Computed values

[GGA-PBEsol] dihafnium sulfide in P6₃/mmc, hexagonal, neutral missing S atom (V_S), 24 atoms per supercell: mean density of states in a window of roughly ±0.4 eV centred on E_F = 0.478 states/eV per atom
[r2SCAN+D3(BJ)] Sn₃CGe₂ in F222, orthorhombic: mean density of states in a window of roughly ±0.4 eV centred on E_F = 0.132 states/eV per atom
[GGA-PBEsol] nickel disilicide in Fm-3m, cubic, neutral Si antisite on the Ni site (Si_Ni), 24 atoms per supercell: mean density of states in a window of roughly ±0.4 eV centred on E_F = 0.290 states/eV per atom
[r²SCAN] niobium nitride in Amm2, orthorhombic, biaxially strained by -1.2% in the (10-10) plane: mean density of states in a window of roughly ±0.4 eV centred on E_F = 0.102 states/eV per atom
[GGA-PBE] gold in Fm-3m, cubic: mean density of states in a window of roughly ±0.4 eV centred on E_F = 0.325 states/eV per atom, Voigt–Reuss–Hill shear modulus = 18.71 GPa, Young's modulus (Voigt–Reuss–Hill average) = 53.72 GPa, elastic stiffness coefficient c11 = 153.1 GPa, elastic stiffness coefficient c12 = 131.5 GPa, elastic stiffness coefficient c44 = 27.02 GPa [experimental value: shear modulus 28 GPa (fcc, polycrystal), Young's modulus 80 GPa (fcc, 293 K), C11 192.3 GPa (single crystal, 300 K, adiabatic), C12 162 GPa (fcc), C44 41.5 GPa (single crystal)]
[GGA-PBEsol] TiHfN₂ in P4/mmm, tetragonal, O-on-N substitution (O_N) (next to 2 Hf and 4 Ti), 1/16 substitution: mean density of states in a window of roughly ±0.4 eV centred on E_F = 0.382 states/eV per atom
[GGA-PBEsol] VNb₄Se₈ in P6₃/mmc, hexagonal, neutral vanadium antisite on the Nb site (site 2 of 2), 26 atoms per supercell: mean density of states in a window of roughly ±0.4 eV centred on E_F = 0.427 states/eV per atom, spin polarization near the Fermi level = 29.04 %, total spin magnetic moment of the cell = 3.328 μB, largest on-site spin moment = 1.565 μB
[r²SCAN] In₂NP in R3m, rhombohedral: mean density of states in a window of roughly ±0.4 eV centred on E_F = 0.089 states/eV per atom
[r²SCAN] Pb₄AuPd₃Na₄ in C222, orthorhombic, neutral Pd antisite on the Na site (Pd_Na), 24 atoms per supercell: mean density of states in a window of roughly ±0.4 eV centred on E_F = 0.374 states/eV per atom
[revTPSS] magnesium silicon arsenide in R-3m, rhombohedral, neutral interstitial Li (Liᵢ), 52 atoms per supercell: mean density of states in a window of roughly ±0.4 eV centred on E_F = 0.357 states/eV per atom
[GGA-PBE] Ti₄HfN₅ in R-3m, rhombohedral, W-on-Hf substitution (W_Hf), 1/4 substitution: mean density of states in a window of roughly ±0.4 eV centred on E_F = 0.410 states/eV per atom
[DFT-LDA] WGeSi in I4mm, tetragonal: mean density of states in a window of roughly ±0.4 eV centred on E_F = 0.188 states/eV per atom
[GGA-PBEsol] HfWCN in P3m1, F substituting for C, 1 in 9: mean density of states in a window of roughly ±0.4 eV centred on E_F = 0.330 states/eV per atom
[GGA-PBE] Mg5Al3 in Amm2, Cd substituting for Al (site 2 of 3), 1 in 24: mean density of states in a window of roughly ±0.4 eV centred on E_F = 0.428 states/eV per atom
[GGA-PBEsol] Ni₂Sr₂SiGe in Pmm2, orthorhombic, Al-on-Ge substitution (Al_Ge), 1/4 substitution: mean density of states in a window of roughly ±0.4 eV centred on E_F = 0.791 states/eV per atom
[GGA-PBE] Ta₄ZrC₅ in R-3m, rhombohedral: mean density of states in a window of roughly ±0.4 eV centred on E_F = 0.290 states/eV per atom
[optB88-vdW] In₆Au₄Rb in P-6m2, hexagonal (remark: doubtful): mean density of states in a window of roughly ±0.4 eV centred on E_F = 0.321 states/eV per atom
[WC] MoWN₂ in P3m1, trigonal, neutral missing N atom (V_N) (next to 1 Mo and 3 W), 36 atoms per supercell: mean density of states in a window of roughly ±0.4 eV centred on E_F = 0.659 states/eV per atom
[r²SCAN] cubic nickel diarsenide, neutral Ni antisite on the As site (Ni_As), 24 atoms per supercell: mean density of states in a window of roughly ±0.4 eV centred on E_F = 0.352 states/eV per atom
[r²SCAN] Al₆CuPt₂ in P-3m1, trigonal, neutral Pt antisite on the Al site (Pt_Al) (next to 6 Al, 3 Cu and 1 Pt), 36 atoms per supercell: mean density of states in a window of roughly ±0.4 eV centred on E_F = 0.343 states/eV per atom
[r²SCAN] Sn₂SiGe₃ in P3m1, trigonal, neutral Ge self-interstitial (Geᵢ), 24 atoms per supercell: mean density of states in a window of roughly ±0.4 eV centred on E_F = 0.145 states/eV per atom
[GGA-PBE] PtAgCuIn in Pmmm, Au substituting for Pt, 25% Au: mean density of states in a window of roughly ±0.4 eV centred on E_F = 0.361 states/eV per atom
[PW91] SnCu₃ in P6₃/mmc, hexagonal, Bi-on-Sn substitution (Bi_Sn), 1/6 substitution: mean density of states in a window of roughly ±0.4 eV centred on E_F = 0.265 states/eV per atom
[r²SCAN] WNbSe₃Te in P3m1, trigonal, Bi-on-Te substitution (Bi_Te), 11.1% Bi doping: mean density of states in a window of roughly ±0.4 eV centred on E_F = 0.347 states/eV per atom